DFT results

[transition-state theory on ωB97M-V//r²SCAN+rVV10] a-SiO₂ with a surface OH coverage of 4.1 per nm², reaction O-[C5H15N2Si]* + Hf(NMe2)4 → O-Hf(NMe2)3* + [C5H15N2Si]NMe2 (Hf(NMe2)4 = tetrakis(dimethylamido)hafnium) at a full inhibitor layer of tris(dimethylamino)(methyl)silane (bound by SiMe(NMe2)3 + H* → SiC5H15N2* + C2H7N; 1.4 per nm²), less one molecule per cell,, 1.45 nm² slab cell, gas phase at 10 Pa (remark: not checked against measurements; one patch of a glass that a learned potential made; the slab has a lower form; with estimated vibrations): log10 of the site-normalized net reaction rate in s⁻¹ at 150 °C, with competing channels neglected = -11.5, log10 of the site-normalized net reaction rate in s⁻¹ at 250 °C, with competing channels neglected = -10.4, log10 of the site-normalized net reaction rate in s⁻¹ at 350 °C, with competing channels neglected = -9.5